[RPBE] oxygen vacancy near the interface of silicon (001) with Si4O5N2, 0.3 Å into the amorphous Si4O5N2 from interface 1, total charge 0, reaction: Si-Si + H2S → Si-SH + H-Si (remark: one path at one site in one model; not checked against measurements): EIS relative to neutral site + H2S(g) = 0.58 eV, transition-state energy, ETS, with the bare neutral site and H2S in the gas phase as the energy zero = 2.85 eV, energy of the final state with respect to the neutral site plus free H2S = 1.02 eV